Compound  Symmetry  Method  Remark  Maximum zone-center phonon frequency (no LO-TO splitting) [1/cm]
ordered Mg<sub>0.8</sub>Zn<sub>0.2</sub>S  #160  DFT-PBEsol  without LO-TO splitting  410